Simulation summary

| Compound | Space group | System | Functional | Remark | Result |
|---|---|---|---|---|---|
| (0001) surface of α-Al₂O₃, hydroxylated with 15.3 bridging OH per nm² | - | reaction O-Zr(NMe2)3* + H2O → O-Zr(NMe2)2(OH)* + HNMe2 (co-reactant's ligand exchange; following O-H* + Zr(NMe2)4 → O-Zr(NMe2)3* + HNMe2; the grafted Zr is bonded to one O and two OH of the surface), computational cell spanning 1.37 nm^2 | transition-state theory on r2SCAN+rVV10 | this method missed its lab check on barriers; a lower path may exist | log10 of the rate constant of crossing the barrier in s⁻¹ (from an intermediate, 100 °C) 6.5; log10 of the rate constant of crossing the barrier in s⁻¹ (from an intermediate, 200 °C) 7.6; log10 of the rate constant of crossing the barrier in s⁻¹ (from an intermediate, 300 °C) 8.3; log10 of the rate constant of crossing the barrier in s⁻¹ (from an intermediate, 400 °C) 8.8 |
| substrate-free (0001) slab of 4 cation planes cut from hexagonal La₂O₃ (space group P-3m1) | - | 2 F for each of 1 O removed from each face per 53 Å² cell, 2×2, Miller indices referred to a 3.9 × 3.9 × 6.1 Å cell | r2SCAN+rVV10 | not checked against measurements; it may have no barrier to the lower form; only metastable | polar displacement of the cations relative to the anions in the film's middle (in-plane magnitude) 0.029 Å; polar displacement of the cations relative to the anions in the film's middle (out-of-plane magnitude) 0.006 Å |
| rhombohedral AlLaO₃ | R3̄c, no. 167 | N at the O position (N_{O}), net magnetization 0 μB (q = +3), 1 μB (q = +2), metastable geometry for q = +3 | HISS | one charge is never the lowest (negative U); this method missed its lab check | transition level above valence band (+3/+2) 1.13 eV; transition level below conduction band (+3/+2) 5.03 eV |
| zinc-blende BAs | - | Sb at the B position (Sb_{B}), most stable geometry for each charge state | DFT-r2SCAN | not checked against measurements | relaxation volume (charge 0) 25.5 Å³; slope of the formation energy with tensile biaxial strain in the (001) plane (charge 0) -344 meV/%; slope of the formation energy with tensile strain under uniaxial stress along [110] (charge 0, minimum over orientations) -198 meV/%; slope of the formation energy with tensile strain under uniaxial stress along [110] (charge 0, maximum over orientations) -141 meV/% |
| HCOOH* → CHOH* + O* reaction on toluene-precovered (1.1 toluene/nm²) Mo(110) | - | periodic surface cell of 1.75 square nanometres | harmonic transition-state theory on RPBE//rev-vdW-DF2 | - | log10 of the forward rate constant in s⁻¹ (200 °C) 7.7; log10 of the forward rate constant in s⁻¹ (300 °C) 8.7; log10 of the forward rate constant in s⁻¹ (400 °C) 9.4; log10 of the backward rate constant in s⁻¹ (300 °C, per site at unit coverages) -2.1 |
| Y-W co-doped Pbcn HfO₂ (6.25 cat.% Y, 3.12 cat.% W) | - | zero external stress, random alloy modelled by one Hf₂₉Y₂WO₆₄ SQS | DFT (LDA) | not checked against measurements | energy relative to the polar Pca21 phase 119.1 meV per formula unit |
| the reactant complex of the gas-phase ligand exchange Ti(N(CH3)2)2Cl2 + AlH3 → TiH(N(CH3)2)2Cl + AlH2Cl | - | singlet | r2SCAN-D4//ωB97X-D3(BJ) | not checked against measurements | enthalpy at 298 K relative to the separated reactants -131.8 kJ/mol |
| antipolar orthorhombic (Pbca) HfO2 with Mg on 3.12% of the cation sites and Nb on 6.25% of the cation sites | - | stress-free, one quasi-random Hf29Nb2MgO64 cell | DFT-r2SCAN | not checked against measurements | computed band gap (counting any defect levels) 3.5 eV |
| amorphous GaZnO_x (Ga/Zn = 1/1) | - | O atom (bonded to 2 Ga and 2 Zn; 3.98 Å from the defect) at an O vacancy with one H 2.8 Å away (charge -1; as H on metal; the missing O was bonded to 2 Ga and 1 Zn; the metals nearest to the vacant site are Ga at 1.5 Å, Zn at 1.9 Å, Ga at 2.1 Å, Zn at 3.3 Å and Ga at 3.4 Å) | LAK on r2SCAN geometries | such values missed their lab check; a learned potential made the glass; metals trap two of the electrons | quadrupole coupling C_Q of ¹⁷O 2.75 MHz |
| adsorbed Pt monomer on fully Cl-capped Si(111) (one Cl per topmost Si) | - | - | rev-vdW-DF2 | the same calculation in r2SCAN+rVV10 missed its lab check on barriers; the adatom is metastable, as it's lower once it enters or rearranges the surface; it may sink or react before it hops; it lies within the top layers, so is no ordinary adatom; the saddle lies beneath the surface | hopping diffusion barrier in the easiest direction 0.341 eV |
| an intermediate of the gas-phase ligand exchange Ni(CH2CHCH2)Cp + Al(N(CH3)2)3 → Ni(N(CH3)2)Cp + Al(CH2CHCH2)(N(CH3)2)2 | - | singlet, with both the old and the new bonds | ωB97X-D3(BJ) | - | Al-C distance (bond that the reaction forms) 2.03 Å; Al-C Mayer bond order (bond that the reaction forms) 0.99 |
| rock salt Al0.75Sc0.25N with As on 8.33% of the anion sites | - | zero external stress, random alloy modelled by one Al₃₆Sc₁₂N₄₄As₄ SQS | r2SCAN+rVV10 | the same calculation in HSE06 missed its lab check | computed band gap (counting any defect levels) 1.2 eV |